Calculated properties

- tetragonal Ge2 Np1 Pd2 in I4/mmm: r2SCAN meta-GGA total magnetic moment per atom 0.8 μB per atom
- orthorhombic ordered Hf₀.₅Ti₀.₅NbO₄(010) slab in Cmm2, 10.1 Å thick film: r²SCAN+D3(BJ) (remark: doubtful: the cells may differ in a second way, such as a distortion that only some of them made, so their differences needn't come from the stated change) total magnetic moment per atom 0.1 μB per atom
- ErPt in Pnma, (010) surface, 4.4 Å film: DFT (PBEsol) total magnetic moment per atom 1.3 μB per atom
- rhombohedral calcium ruthenium trioxide (CaRuO₃) in R-3c, (11-20) face, 5.5 Å thick film: DFT (PBEsol) total magnetic moment per atom 0.0 μB per atom
- tetragonal K2 Ni1 O2(110) slab in I4/mmm, 8.3 Å thick film: r2SCAN meta-GGA total magnetic moment per atom 0.4 μB per atom
- tetragonal O6 Ta1 Ti2(001) slab in P4₂/mnm, 4.5 Å thick film: HSE06 hybrid DFT total magnetic moment per atom 0.1 μB per atom
- tetragonal Co2 Ni1(001) slab in I4₁/amd, 5.2 Å thick film: r2SCAN meta-GGA (remark: doubtful) total magnetic moment per atom 1.5 μB per atom
- hexagonal Co1 Cu1 P2 Sr2(11-20) slab in P-6m2, 3.9 Å thick film: DFT (PBEsol) total magnetic moment per atom 0.2 μB per atom